First-principles data

When a Ga atom (neighbours O at 1.92, 1.93, 2.01, 2.15 and 2.33 Å; H at 1.67 Å; nearest metal Ga at 2.83 Å; 1.67 Å from the defect) at an O vacancy holding one H (charge +1; as H on metal; the missing O was bonded to 1 In, 1 Ga and 2 Zn; nearest metals Ga at 1.9 Å, In at 2.2 Å, Zn at 2.3 Å, Zn at 2.5 Å and Zn at 3.6 Å) in amorphous InGaZnO4 (cooled at 270 K/ps) is calculated with HSE06 on r2SCAN geometries (remark: such values missed their lab check; a learned potential made the glass; includes a lasting rearrangement of the glass), the quadrupole interaction constant C_Q of the ⁷¹Ga nucleus is -18.5 MHz and the EFG asymmetry parameter η is 0.33.